Formula & Symmetry & Functional & N(E) within ~0.4 eV of E_F [states/eV per atom] \\
\hline
C₇Nb₂Ta₃V₂ & R3m & TM & 0.394 \\